| Compound | Space group | System | Theory | Remark | Result |
|---|---|---|---|---|---|
| gas-phase reaction Si(NMe2)3(OEt) → Si(NMe2)3 + OEt | - | - | CCSD(T)//PBE0-D3(BJ) | not checked against measurements | bond dissociation energy at 298 K (as an enthalpy) 514.3 kJ/mol |
| single Cs adatom on suspended graphene with a tetravacancy made by removing one C atom and its three neighbours, each of its 6 edge atoms terminated by one H | - | adatom binding site, substrate supercell of 74 atoms | r²SCAN+rVV10 | - | φ on the metal-atom side 3.11 eV |
| a single Co adatom on bare AlN(10-10) | - | - | rev-vdW-DF2 | the same calculation in r2SCAN+rVV10 missed its lab check on barriers; assumes that the spin changes freely along the path; functionals disagree on its spin | lowest hopping diffusion barrier 0.464 eV; Ea for hopping along the second-fastest diffusion direction 1.440 eV |
| Cu (111), bare | - | reaction [C6H5S]* + Ru(tmm)(CO)3 → [C6H5S]Ru(tmm)(CO)2* + CO (Ru(tmm)(CO)3 = tricarbonyl(trimethylenemethane)ruthenium) at a full inhibitor layer of benzenethiol (bound by PhSH → C6H5S* + ½ H2; 5.4 per nm²), 1.48 nm² supercell, gas pressure 10 Pa | transition-state theory on rev-vdW-DF2//r²SCAN+rVV10 | not checked against measurements; from a constrained structure, not a true saddle; the final products' energy is unknown; with estimated vibrations | log10 of the net turnover frequency in s⁻¹ at 150 °C, neglecting competing reactions -112.0; log10 of the net turnover frequency in s⁻¹ at 250 °C, neglecting competing reactions -90.7; log10 of the net turnover frequency in s⁻¹ at 350 °C, neglecting competing reactions -76.2 |
| Mo(N(CH3)2) adsorbed on Mo(110) precovered with 10.7 O per nm² | - | cell cross-section 1.12 nm^2 | r²SCAN+rVV10//rev-vdW-DF2 | the same calculation in rev-vdW-DF2 missed its lab check on clean surfaces; the layer rearranges into a higher form than its reference, and a lower one may exist; the layer has a lower arrangement that the search missed | E_form using solid Mo and CH₄, NH₃ and H₂ gases as references 2.24 eV; change in adsorption energy relative to the clean surface (positive = weaker binding) 0.25 eV |
| reaction SiN(CH3)2* → N(CH3)2* + Si* on Ru/Si-terminated CsCl-type RuSi(110) | - | - | r²SCAN+rVV10//rev-vdW-DF2 | the same calculation in rev-vdW-DF2 missed its lab check | activation energy from the adsorbed reactant 1.48 eV |
| GaN(101̄0) with all Ga on-top sites singly occupied by OH and all N on-top sites by H | - | band of the torsion of OH bonded to Ga (mixed with the skeletal bend at NH bonded to three Ga; 6 modes per cell), supercell cross-section 1.0 nm² | DFT-PBEsol | less sure, as it couples to atoms that were held | intensity-weighted ⟨ν̃_harm⟩ 500 cm⁻¹ |
| intermetallic NiAl | Pm3̄m | (2 2 1̄) surface plane, vicinal of (110), no reconstruction, lowest-energy step termination at mid-range μ in PBEsol, lowest CN = 7 (Al), Al step excess of +0.5 atoms per period over bulk and terrace contributions | LDA on rescaled PBEsol geometries | not checked against measurements | γ_surf (chemical potentials midway between the pure elements' limits) 2.1 J m⁻² |
| Ru (0001), bare | - | reaction [C4H8O3P]H* + RuO4 → [C4H8O3P]ORuO2(OH)* at a full inhibitor layer of butylphosphonic acid (bound by BuPO3H2 → PC4H10O3* + ½ H2; 5.7 per nm²), simulation cell cross-section 1.57 nm² | rev-vdW-DF2//r²SCAN+rVV10 | not checked against measurements; the reference layer relaxed to a lower form | TS energy relative to separated reactants 0.41 eV; ΔE, separated reactants → adsorbed products -1.28 eV |
| an interstitial O2 molecule in amorphous In-Ga-Zn oxide (In:Ga:Zn = 1:1:2) | - | charge 0, as a triplet O2 molecule, with O bonded to no metal, and O bonded to no metal | DFT-r2SCAN | a learned potential made the glass | length of the O-O bond 1.209 Å; harmonic wavenumber of the highest localised defect vibration (host immobilised) 1558 cm⁻¹; average Bader effective charge of the O in question -0.04 e |
| amorphous In₂O₃ | - | O atom (neighbours In at 2.06 Å (which has 5 O), In at 2.17 Å (5 O), In at 2.23 Å (5 O), In at 2.45 Å (6 O)), quenched sample no. 2, free of defects | DFT-r2SCAN | not checked against measurements; a learned potential made the glass | O 1s binding energy shift without final-state effects, relative to the O average in the defect-free film 0.26 eV |
| Ga₀.₇₅Sc₀.₂₅N in the wurtzite structure with 4.17% of its cations and 4.17% of its nitrogen atoms removed to form compensating vacancies | - | zero stress, one Ga₃₄Sc₁₂N₄₆ special quasirandom structure (SQS), single-domain | r²SCAN+rVV10 | this method missed its lab check | d33 6.2 pm/V; d31 -4.0 pm/V; d15 -8.8 pm/V; effective piezoelectric coefficient d33,f of a clamped film along c 3.34 pm/V |
| isolated neutral N–Cd atom pair | - | head-on approach along the lowest potential curve found, at the stated c.m. energy | scalar-relativistic MP2 | not checked against measurements | distance of closest approach r0 at E = 1000 eV 0.4407 Å; distance of closest approach r0 at E = 3000 eV 0.2834 Å |
| alpha-quartz GeO₂ | P3₁21 | As replacing O | DFT-HSE06 | an unsure finite-size correction; a charge may not be stable; the host's gap may be too narrow; not checked against measurements | transition level ε(5+/4+) measured from the VBM 1.28 eV; transition level ε(5+/4+) measured down from the CBM 4.58 eV |
| cubic Y₂O₃ | Ia3̄ | Ti replacing Y, 8a site, CN = 6 (O), d_avg = 2.28 Å | DFT-r2SCAN | this charge state isn't settled | minimum Ti–O interatomic distance in charge state -2 2.05 Å; magnitude of the Ti displacement from its lattice site for defect charge -2 0.01 Å |
| Si_W substitutional defect in amorphous WN | - | avg. over sites | RPBE on r²SCAN geometries | not checked against measurements; a learned potential made the glass; some hops don't start from their lowest state; some hops differ from the host atom's; sites were chosen for an easy hop of the host's atom | E_bind to an adjacent W vacancy (> 0 for attraction) 0.12 eV; excess activation energy of vacancy-mediated hopping over W's own (hop barrier difference less vacancy binding) -1.04 eV |
| amorphous 5:1:6 indium-gallium-zinc oxide | - | Zn atom (bonded to 4 O; 2.39 Å from the defect) at interstitial H (charge -1; as a hydroxyl; nearest metals Zn at 2.4 Å, Ga at 2.5 Å, Zn at 2.6 Å, In at 2.8 Å and In at 3.0 Å) | LAK on r²SCAN geometries | such values missed their lab check; a learned potential made the glass; it may ionize in a larger cell; metals trap two of the electrons, and in HSE06 such forms are almost never as stable as charge +1 | C_Q (e²qQ/h) of ⁶⁷Zn 31.3 MHz |
| amorphous SiO2 with 2.1 OSiMe3 and 2.1 OH per nm² | - | surface Si atom (bonded to O and 3 C; 1.4 Å below the surface's top heavy atom; one of 3 alike) | r²SCAN ΔSCF on r²SCAN+rVV10 geometries | its lab check passed, but had no case like this; one small patch, and a learned potential made the glass; the surface is metastable, as it has a lower form | Si 2p3/2 CEBE (vs. vacuum, calibrated to one measured line) 105.89 eV; Si 2p3/2 binding energy shift relative to the substrate peak -2.49 eV; initial-state component of the Si 2p3/2 binding energy shift with respect to the substrate line -2.21 eV; final-state (screening) contribution to the Si 2p3/2 binding energy shift from the substrate line -0.28 eV |
| Al(111) slab, initially bare, with H surface coverage of 7.3 atoms per square nanometre | - | removal of one surface atom as AlH(g), 0.83 nm^2 surface supercell | rev-vdW-DF2//r²SCAN+rVV10 | not checked against measurements; a rebuilt layer, which a real surface needn't reach; an upper bound | ΔE_rem (minimum over sites found, any ligands supplied by the surface) 3.26 eV |
| the gas-phase dissociative electron attachment e⁻ + Sb(OMe) → Sb + OCH3⁻ | - | - | PBE0-D3(BJ)//ωB97X-D3(BJ) | not checked against measurements | thermochemical threshold Eth(0 K) 1.01 eV |
| H₂O(a) + Br(a) → HBr(a) + OH(a) reaction on the Si-terminated (101̄1) slab of hexagonal MoSi₂ | - | - | harmonic transition-state theory on RPBE//rev-vdW-DF2 | - | log10 of the reverse rate constant in s⁻¹ at 300 °C, per site at unit coverages 9.5 |
| W–O bond cleavage in WO₂(OH)-OWO₂OH (a cluster model of WO₃) by OH⁻ in aqueous solution | - | no further explicit waters, etchant at 1 mol/L, hydrolysis | PBE0-D3(BJ)/SMD//B3LYP-D4 | this method missed its lab check; includes the metal's uptake of water; the metal may hold too few waters; with so few waters the separated reactants lie too high, so the etchant seems too reactive; forms with a further bridge, which can be much lower, were left out | Gibbs free energy of the reactant complex relative to the separated reactants at 25 °C -150.2 kJ/mol; free energy change from the separate reactants to the W-O bond-breaking transition state at 25 °C -127.0 kJ/mol; G_rel of the product complex (25 °C, reference: infinitely separated reactants) -134.4 kJ/mol |
| oxygen vacancy near the a-SiO₂/a-InGaZnO₄ interface (model 2) | - | in the amorphous InGaZnO₄, 6.6 Å away from interface 1 | HISS | one site in one model; the glass itself may hold the carrier; a nearby site is lower; a lower state of another sort isn't counted; a lower structure may be missing; the same calculation in HSE06 missed its lab check | (+2/0) charge transition level above the a-InGaZnO₄ VBM 2.83 eV |
| reaction GaH(g) → Ga(g) + H(g) | - | - | B2GP-PLYP-D3(BJ)//ωB97X-D3(BJ) | not checked against measurements | bond cleavage energy at 0 K 2.71 eV |
| NaPt₃O₄ (sodium platinum oxide) | Pm3̄n | relaxed using the r2SCAN functional | LAK | - | ballistic-limit conductance per cross-sectional area, current crossing the (001) plane 0.248 ×10¹⁵ S/m²; ballistic-limit conductance per cross-sectional area, current crossing the (110) plane 0.323 ×10¹⁵ S/m²; ballistic-limit conductance per cross-sectional area, current crossing the (111) plane 0.376 ×10¹⁵ S/m² |
| [MgF(H₂O)₅]⁺(aq) | - | singlet state, octahedral geometry | ωB97M-V/SMD//B3LYP-D4 with 12 explicit outer waters | - | net intrinsic atomic orbital charge of the outer-sphere water molecules 0.27 e |
| solution-phase equilibrium H₂PO₄⁻ + [Cu(H₂O)₆]²⁺ ⇌ [Cu(H₂PO₄)(H₂O)₄]⁺ + 2 H₂O (solvent: water) | - | ligand, in any protonation state: phosphate | PBE0-D3(BJ)/SMD//B3LYP-D4 with 12 explicit outer waters | the same calculation in ωB97M-V/SMD missed its lab check; the method's mean absolute error on like measurements is 2.2 log units | decadic logarithm of the complexation constant at 25 °C 1.4 |
| individual Ru atom on the (111) surface of Au | - | - | transition-state theory on PBEsol with r²SCAN+rVV10's prefactor | the same calculation in r2SCAN+rVV10 missed its lab check on barriers; only a scale, as the barrier is under 3 kT | hopping rate per path in the easiest direction at 250 °C 2.7e+11 s⁻¹; hopping rate per path in the easiest direction at 400 °C 4.4e+11 s⁻¹ |
| scandium-doped Hf₀.₅Zr₀.₅O₂ in the polar Pca2_1 phase, Sc on 6.25% of cation sites with compensating V_O on 1.56% of O sites | - | coherent with the (001) plane of the polar phase at +3% biaxial strain, in its own most stable orientation, one SQS supercell (Hf₁₅Zr₁₅Sc₂O₆₃) | r²SCAN+rVV10 | - | effective number of nearest neighbors of O 3.3; average length of bonds to O 2.145 Å |
| 4H-SiC | P63mc | Cl on C's site, in its lowest form at each charge | DFT-r2SCAN | not checked against measurements | relaxation volume at charge +3, Fermi level at the top of the valence band 10.5 Å^3; relaxation volume of the defect with charge +3, electron chemical potential at the CBM 11.6 Å^3; dE_f/dε_∥ ((001) biaxial strain, tension positive, charge state +3, EF = E_VBM) -389 meV/%; first derivative of the defect formation energy with respect to tensile strain, [100] uniaxial stress, q = +3, Fermi level pinned at the top of the valence band -156 meV/% |
| amorphous 2:1:2 indium-gallium-zinc oxide | - | O atom (bonded to 2 In, 1 Ga and 1 Zn; 2.53 Å from the defect) at an O vacancy (charge 0; the missing O was bonded to 2 In, 1 Ga and 1 Zn; nearest metals Zn at 1.5 Å, In at 1.9 Å, Ga at 2.5 Å, In at 2.6 Å and Zn at 3.1 Å) | DFT-r2SCAN | such values missed their lab check; a learned potential made the glass; the sign means little, as η is near 1 | ¹⁷O quadrupolar coupling constant C_Q 3.37 MHz; asymmetry ηQ of the quadrupole coupling tensor 0.93 |
| solid In2(C7H8NO)2(Me)4 (C7H8NO has SMILES CC([O-])c1ccccn1) | - | molecular crystal, space group P2/c, Z = 2 in the primitive cell, hypothetical structure based on the Ga analogue | rev-vdW-DF2 | - | average In–N bond length 2.451 Å; average In–O bond length 2.234 Å; average In–C bond length 2.184 Å; closest intermolecular H···H contact 2.24 Å; closest intermolecular C···C contact 3.38 Å; minimum intermolecular C–H distance 2.88 Å |